Simulation summary

[a calculation of effective masses (r2SCAN on HSE06's structure, without spin-orbit coupling)] orthorhombic AlSiCN (No. 31): energy separation between the CBM and the opposite-spin conduction band edge = 0.00 eV, vertical energy gap from the conduction band edge to the next band up = 0.03 eV, smallest energy separation to the next band among states near the valence band maximum = 0.12 eV, hole effective mass in the lightest direction = 0.29 m_0, effective hole mass m_h* along the direction of largest mass = 4.63 m_0, absolute VBM offset between spin channels = 0.00 eV
[r2SCAN meta-GGA] Ti2GeC MAX phase (P63/mmc), (10-10) surface: vacuum work function = 4.05 eV
[r2SCAN meta-GGA] orthorhombic SnNi5As2 (No. 71): cell volume per atom = 13.4 Å³ per atom
[Boltzmann equation in r2SCAN] cubic BiAl8As7 (No. 216): ratio of κ_L in the most conductive direction to that in the least conductive at 300 K (Boltzmann transport, r²SCAN) = 1.00, lowest directional κ_L at 300 K (r2SCAN, phonon BTE) = 37.71 W m⁻¹ K⁻¹, mean phonon Γ/ω at 300 K (r2SCAN BTE) = 0.31 %, mean phonon thermal conductivity at 300 K calculated with the r2SCAN functional = 37.7 W m⁻¹ K⁻¹
[r2SCANh] tetragonal MnMgTe2 (No. 115): ΔH_f = -0.92 eV/atom
[r2SCAN meta-GGA] orthorhombic ScNaCl4 (No. 60): density = 2.28 g cm⁻³, energy relative to the most stable decomposition products = -2 meV/atom, cohesive energy = 4.03 eV/atom
[r2SCAN meta-GGA] tetragonal CdMgSi2P4 (No. 82): cell volume per atom = 21.0 Å³ per atom
[r2SCAN+rVV10, with independent particles] rhombohedral Nb5Li2C3 (No. 166): film extinction coefficient at 193 nm = 1.82, film n at 193 nm = 1.81